DFT results

## Fe2CoNi (P2/m)
GGA-PBE results
density of electronic states g(E) within roughly 0.2 eV on either side of the Fermi level: 0.900 states/eV per atom
Fermi velocity averaged over the Fermi surface: 2.802 10⁵ m/s
degree of spin polarisation around EF: -52.73 %
maximum local spin moment: 2.506 Bohr magnetons

## Au₂In (P6₃/mmc)
MS2 results
density of electronic states g(E) within roughly 0.2 eV on either side of the Fermi level: 0.238 states/eV per atom

## FePtPdNi (Pmmm), under 4 GPa
GGA-PBE results
density of electronic states g(E) within roughly 0.2 eV on either side of the Fermi level: 0.865 states/eV per atom
Fermi velocity averaged over the Fermi surface: 3.004 10⁵ m/s
degree of spin polarisation around EF: -58.54 %
maximum local spin moment: 3.160 Bohr magnetons

## Si₄C₃Ge (Amm2)
rev-vdW-DF2 results
density of electronic states g(E) within roughly 0.2 eV on either side of the Fermi level: 0.098 states/eV per atom

## Mg2CdPI2Cl (P4/mmm), +1% uniaxial strain along [001]
GGA-PBE results
density of electronic states g(E) within roughly 0.2 eV on either side of the Fermi level: 0.100 states/eV per atom
E_strained − E_unstrained: 0.456 meV atom⁻¹
axial stress under uniaxial loading (tensile positive): 0.629 GPa

## BaSrNb₂O₆ (Fm3̄m), (001) in-plane biaxial strain of +1.5%
GGA-PBEsol results
density of electronic states g(E) within roughly 0.2 eV on either side of the Fermi level: 0.246 states/eV per atom

## Mg₂CdZnSe₄ (P4/mmm)
RPBE results
remark: doubtful
density of electronic states g(E) within roughly 0.2 eV on either side of the Fermi level: 0.098 states/eV per atom

## FeCoNi2B4 (Pm), -1.2% uniaxial strain along [100]
GGA-PBE results
density of electronic states g(E) within roughly 0.2 eV on either side of the Fermi level: 0.429 states/eV per atom
E_strained − E_unstrained: 1.261 meV atom⁻¹
axial stress under uniaxial loading (tensile positive): -4.347 GPa

## CaCu5-type LaCu₅
LAK results
density of electronic states g(E) within roughly 0.2 eV on either side of the Fermi level: 0.644 states/eV per atom

## Ti₆InSb (P6̄m2), under 7.5 GPa
GGA-PBEsol results
density of electronic states g(E) within roughly 0.2 eV on either side of the Fermi level: 1.042 states/eV per atom

## gamma-titanium monohydride (P4₂/mmc), +3% biaxial strain in (001), no Poisson relaxation
GGA-PBEsol results
density of electronic states g(E) within roughly 0.2 eV on either side of the Fermi level: 0.603 states/eV per atom
Fermi velocity averaged over the Fermi surface: 2.424 10⁵ m/s
E_strained − E_unstrained: 14.90 meV atom⁻¹
average in-plane stress (σxx + σyy)/2 (tensile > 0): 7.754 GPa

## RuIr (P4/mmm)
PW91 results
density of electronic states g(E) within roughly 0.2 eV on either side of the Fermi level: 0.952 states/eV per atom
Fermi velocity averaged over the Fermi surface: 6.701 10⁵ m/s